Computed values

| Compound | Space group | System | Functional | Remark | Result |
|---|---|---|---|---|---|
| rhombohedral HgCdO₂ (mercury cadmium oxide) | R-3m, rhombohedral | Cl_O, chemical potentials set by the host's decomposition products | r²SCAN with HSE06 band edges | - | E_form at the VBM (q = +1) 0.04 eV; E_form at the VBM (q = 0) 1.89 eV |
| monoclinic CuNb₁₃O₃₃ (copper niobium oxide) | C2/m, monoclinic | Nb_Cu, in the growth environment that most promotes this defect | r²SCAN with HSE06 band edges | further charges may be stable; By its imaginary polar vibration the perfect crystal would distort at 0 K, and these numbers are for the undistorted form | E_form at the VBM (q = +4) -0.79 eV; E_form at the VBM (q = +3) 0.18 eV; E_form at the VBM (q = +2) 1.75 eV |